Task: estimate the optB88-vdW//rev-vdW-DF2 result for the H-transfer step from adsorbed CH3CHCH to the Cu(111) surface, CH3CHCH* → CH2CHCH* + H* (remark: not checked against measurements).
Answer: reaction energy (each species adsorbed separately) 0.57 eV

Task: estimate the CCSD(T)//ωB97X-D3(BJ) result for the gas-phase DI channel e⁻ + OsF4 → 2e⁻ + OsF3⁺ + F (remark: not checked against measurements; a ground state's spin is unsure).
Answer: thermochemical threshold energy at 0 K 14.08 eV

Task: estimate the RPBE//rev-vdW-DF2 result for the reaction RuCl2(CO)3* + SiI3* → RuCl(CO)3* + SiClI3* on Ru/Si-terminated CsCl-type RuSi(110) (remark: this method puts whole depositions too far uphill).
Answer: reaction energy (each species adsorbed separately) 0.72 eV

Task: estimate the ωB97X-D3(BJ) result for gaseous SiClBr2⁺ (singlet, cation of: dibromochlorosilyl radical).
Answer: Hirshfeld charge on the Si atom 0.53 e, Hirshfeld charge on the Cl atom 0.11 e and Hirshfeld charge on each Br atom 0.18 e

Q: What does PBE0-D3(BJ) give for the gas-phase reaction LaCp2(CF3) → LaCp2 + CF3?
A: The La-C distance to the leaving ligand in the reactant is 2.550 Å, the total Wiberg-Mayer bond order to the leaving ligand is 0.61, the relaxed force constant of the bond that breaks is 120 N/m, the Bader charge on the leaving ligand in the reactant is -0.75 e and the electronic dissociation energy to unrelaxed fragments is 407 kJ/mol.

Task: estimate the harmonic transition-state theory on r²SCAN+rVV10//rev-vdW-DF2 result for the reaction HCl* → Cl* + H* on Mo(110) precovered with 5.3 C per nm² (1.12 nm² cell) (remark: the same calculation in rev-vdW-DF2 missed its lab check on clean surfaces' barriers; an adsorbed state may be short-lived; the layer has a lower arrangement that the search missed; the saddle is mainly another motion than the bond's breaking).
Answer: log10 of the forward rate constant in s⁻¹ (200 °C) 12.3, log10 of the forward rate constant in s⁻¹ (300 °C) 12.4 and log10 of the forward rate constant in s⁻¹ (400 °C) 12.4

Task: estimate the r2SCAN result for an In atom (bonded to 6 O; 3.23 Å from the defect) at interstitial H (charge -1; as H on metal; nearest metals Zn at 1.8 Å, In at 1.8 Å, Ga at 2.5 Å, Ga at 3.1 Å and In at 3.2 Å) in a-InGaZnO (In:Ga:Zn = 2:2:1) (remark: not checked against measurements; a learned potential made the glass; usually not the lowest form at this charge; without the cell's charged background, about 0.2 eV higher per unit of positive charge; with the core hole its sign may differ).
Answer: initial-state In 1s binding-energy shift (relative to its element's mean in the defect-free film) 0.05 eV and initial-state In 1s binding-energy shift (relative to the same atom without the defect) -0.09 eV

Q: What does LDA give for P42/nmc tetragonal ZrO2, Mg on 3.12% of cation sites, compensating O vacancies on 1.56% of O sites (polar-phase (111) in-plane lattice, ε_∥ = -1%, this phase in its lowest-energy epitaxial orientation, single quasirandom Zr31MgO63 supercell) (remark: not checked against measurements)?
A: The shortest edge of the pseudocubic cell is 5.020 Å, the middle edge of the pseudocubic cell is 5.022 Å and the longest edge of the pseudocubic cell is 5.102 Å.

Task: estimate the r2SCAN result for V_OH defect (one H inside an O vacancy) in a-In-Ga-Zn-O with In:Ga:Zn = 3:1:1 (q = 0, H bound to Zn (1.66 Å), In (2.15 Å) and In (2.36 Å), with its nearest O at 2.42 Å) (remark: a learned potential made the glass).
Answer: Bader charge of H -0.46 e

Task: estimate the PBEsol on r²SCAN geometries result for a Co atom occupying a N lattice site in Ta2N (tantalum heminitride) (space group P-31m) (lowest of the nonequivalent sites, elemental-reference or zero-vacancy-energy bounds for the rich limits, equilibrium with other compounds disregarded) (remark: not checked against measurements).
Answer: solution energy (Ta-rich, Co from bulk Co) 2.61 eV and solution energy (N-rich, Co from bulk Co) 5.78 eV

Task: estimate the transition-state theory on rev-vdW-DF2//r²SCAN+rVV10 result for methoxytrimethylsilane adsorbed on amorphous HfO2 surface with an OH density of 6.7 nm⁻² (cell footprint 1.19 nm², gas pressure set to 10 Pa) (remark: not checked against measurements; one patch of a glass that a learned potential made).
Answer: log10 of the equilibrium fractional coverage by the intact molecule, ignoring reactions (250 °C) -5.5

Task: estimate the optB88-vdW//PBE0-D3(BJ) result for the gas-phase reaction CH3NC(CH3)NCO → CH3NCCH2 + NHCO (remark: not checked against measurements).
Answer: reaction enthalpy at 298 K 113.9 kJ/mol

Q: What does HSE06 give for an O vacancy near the interface of SiO2 on Si3N4 (4.1 Å into the amorphous SiO2 from interface 2, at a site bonded to 2 Si, Fermi level at the VBM of amorphous Si3N4, against O2 molecules) (remark: one site in one model; not converged with the cell's size; not checked against measurements)?
A: The formation energy (charge +2) is 3.09 eV and the formation energy (charge -1) is 8.38 eV.

Task: estimate the RPBE//rev-vdW-DF2 result for Ni(PF3)4 on the mixed aluminum/nickel-terminated NiAl (110) surface (remark: the same calculation in rev-vdW-DF2 missed its lab check).
Answer: adsorption energy (negative if bound) 0.18 eV and formation energy (against Ni(s), HF(g), PH3(g) and H2(g)) -5.33 eV

Task: estimate the rev-vdW-DF2 result for As in place of one Ir atom 3.8 Å below the Ir(100) surface (remark: this method missed its lab check on pure metals; the real surface reconstructs, unlike this one).
Answer: substitution energy (As taken from gaseous AsH3 minus 3/2 H2, Ir returned to solid Ir) 0.74 eV

Q: What does ωB97M-V//ωB97X-D3(BJ) give for the gas-phase ion-pair formation e⁻ + SiH2(thf) → SiH2⁻ + THF⁺ + e⁻ (thf: tetrahydrofuran) (remark: not checked against measurements)?
A: The thermochemical threshold energy at 0 K is 9.18 eV.

Task: estimate the r²SCAN+rVV10 result for adsorbed InCl3 on the clean (001) surface of C54-TiSi2 (molecular adsorption, coverage 0.64 nm⁻²) (remark: partly dissociated, with a bond stretched by over 18%; the thin slab distorts; the surface is metastable, as it has a lower form; at best metastable, as a reacted form is lower in r2SCAN+rVV10).
Answer: shortest bond from adsorbate In to surface Ti 3.30 Å, shortest bond from adsorbate In to surface Si 2.72 Å, shortest bond from adsorbate Cl to surface Ti 2.34 Å and largest change in In-Cl bond length on adsorption 0.596 Å

Task: estimate the r2SCAN result for an In atom (with a share of the trapped electrons; neighbours O at 2.16, 2.21 and 2.26 Å; nearest metal Zn at 2.74 Å; 2.02 Å from the defect) at an O vacancy (charge 0; the missing O was bonded to 3 In and 1 Zn; nearest metals Zn at 1.8 Å, In at 2.0 Å, In at 2.5 Å, In at 2.7 Å and Zn at 2.8 Å) in amorphous oxide of In and Zn in the atomic ratio 1:1 (remark: a learned potential made the glass).
Answer: gain of s electrons in the atom's sphere (relative to the same atom without the defect) 0.18

Q: What does PBEsol give for wurtzite GaN containing 12.5 at.% boron relative to total cations (unstressed single-domain crystal, disorder represented by a single Ga42B6N48 quasirandom cell) (remark: not checked against measurements)?
A: The piezoelectric constant e31 is -0.34 C/m², the piezoelectric constant e15 is -0.21 C/m² and the piezoelectric constant e31,f of a clamped film is -0.45 C/m².

Task: estimate the RPBE on r²SCAN geometries result for the neutral Nb vacancy in Nb2N (niobium subnitride) (space group P-31m) (remark: not checked against measurements).
Answer: formation energy (against bulk Nb) 2.66 eV

Q: What does optB88-vdW//rev-vdW-DF2 give for Ru2P (space group Pnma) (remark: not checked against measurements; has imaginary modes)?
A: The harmonic free energy of formation at 200 °C (from solid Ru and black phosphorus) is -0.340 eV/atom, the harmonic free energy of formation at 300 °C (from solid Ru and black phosphorus) is -0.341 eV/atom and the harmonic free energy of formation at 400 °C (from solid Ru and black phosphorus) is -0.343 eV/atom.

Task: estimate the LDA result for Ge-doped antipolar orthorhombic Pbca Hf0.5Zr0.5O2 with 6.25% of the cation sites occupied by Ge (polar-phase (111) in-plane lattice, ε_∥ = +1%, this phase in its lowest-energy epitaxial orientation, single quasirandom Hf15Zr15Ge2O64 supercell) (remark: not checked against measurements).
Answer: shortest edge of the pseudocubic cell 4.980 Å, middle edge of the pseudocubic cell 5.029 Å and longest edge of the pseudocubic cell 5.196 Å

Task: estimate the r2SCAN result for an O atom (bonded to 4 Zn; 3.30 Å from the defect) at interstitial H (charge -1; as a hydroxyl; nearest metals Zn at 2.4 Å, Zn at 2.4 Å, Zn at 2.6 Å, Zn at 2.8 Å and Zn at 2.9 Å) in amorphous oxide of In and Zn in the atomic ratio 1:5 (remark: such values missed their lab check; a learned potential made the glass; it may ionize in a larger cell; metals trap two of the electrons, and in HSE06 such forms are almost never as stable as charge +1; includes a lasting rearrangement of the glass).
Answer: quadrupole coupling C_Q of ¹⁷O 1.13 MHz and field-gradient asymmetry η 0.53

Q: What does PBEsol ΔSCF on r²SCAN+rVV10 geometries give for an N atom (bonded to 2 C and Zr, and to Al of the surface; one of 3 alike) of intact adsorbed Zr(NMe2)4 on bare α-Al2O3(0001) (coverage 0.73 per nm²) (remark: its lab check passed, but had no case like this)?
A: The core-level N 1s binding energy (from the vacuum level of the adsorbate-free surface, calibrated to one measured line) is 403.81 eV.

Task: estimate the ωB97M-V//ωB97X-D3(BJ) result for the gas-phase dissociation GeEtCl⁺ → GeCl + C2H5⁺ (remark: not checked against measurements).
Answer: dissociation energy at 0 K 2.07 eV

Task: estimate the DD-r²SCAN result for a Pt interstitial defect in alpha-quartz silicon dioxide (space group P3_221) (overall spin moment 1 μB when the defect charge is +1, 0 μB when it is 0) (remark: such values missed their lab check).
Answer: emission width at 0 K (electron capture at charge +1) 0.53 eV and emission width at 0 K (hole capture at charge 0) 0.55 eV

Task: estimate the r²SCAN+rVV10 result for free-standing GaTe monolayer with an Ga adatom (remark: depends on the cell's size; such values missed their lab check).
Answer: transition level above valence band (0/-1) 1.99 eV, transition level below conduction band (0/-1) -0.14 eV and transition level relative to the vacuum level (0/-1) -3.55 eV

Task: estimate the binary-encounter-Bethe (BEB) theory on Hartree-Fock orbitals with an ωB97M-V threshold result for gaseous TiCl(NH2)2 (name: diamidochlorotitanium) (remark: not checked against measurements; Hartree-Fock's electronic state may differ from DFT's).
Answer: total electron-impact ionization cross section at 50 eV 11.2 Å², total electron-impact ionization cross section at 70 eV 11.9 Å², total electron-impact ionization cross section at 100 eV 11.6 Å², total electron-impact ionization cross section at 200 eV 9.29 Å², total electron-impact ionization cross section at 500 eV 5.51 Å² and total electron-impact ionization cross section at 1000 eV 3.36 Å²

Q: What does HSE06 give for the peroxide state of self-trapped holes (charge +2) in amorphous In-Ga oxide with cation ratio In:Ga = 1:5 (located within a few Å of an O atom contributing to the VBM, whose bonds were originally 1.82 and 2.07 Å to Ga and 2.08 Å to In) (remark: a learned potential made the glass; not checked against measurements, and a related check on crystals missed; one site in one model)?
A: The transition level below conduction band (+2/0) is 2.33 eV and the transition level above valence band (+2/0) is 0.86 eV.

Task: estimate the HSE06 ΔSCF on r²SCAN geometries result for an In atom (with a share of the trapped electrons; neighbours O at 2.05, 2.10 and 2.23 Å; nearest metal In at 2.82 Å; 4.08 Å from the defect) at an O vacancy holding one H (charge -1; as H on metal; the missing O was bonded to 3 In and 1 Zn; nearest metals Zn at 1.7 Å, In at 2.1 Å, In at 2.4 Å, In at 2.5 Å and In at 3.5 Å) in a-InGaZnO (In:Ga:Zn = 3:1:2) (remark: not checked against measurements; a learned potential made the glass; it may ionize in a larger cell; metals trap two of the electrons, and in HSE06 such forms are almost never as stable as charge +1; without the cell's charged background, about 0.2 eV higher per unit of positive charge).
Answer: core-level In 3d binding-energy shift (relative to its element's mean in the defect-free film) -0.61 eV

Q: What does rev-vdW-DF2 give for 3-layer InSe with AbbA BccB CaaC stacking (bottom-up stacking notation, uppercase anions, clamped-ion calculation in an external out-of-plane field D/ε0 (up is positive)) (remark: not checked against measurements)?
A: The out-of-plane electronic polarizability per area over ε0 (slope of the potential step against the field) is 22.41 Å.

Task: estimate the rev-vdW-DF2 result for SiCl3N(C(CH3)(NCH(CH3)2))(CH(CH3)2)* → SiCl2N(C(CH3)(NCH(CH3)2))(CH(CH3)2)* + Cl* on Si-terminated NiSi2(111) (remark: not checked against measurements; a lower, chelated state may have been missed).
Answer: reaction energy (each species adsorbed separately) -1.14 eV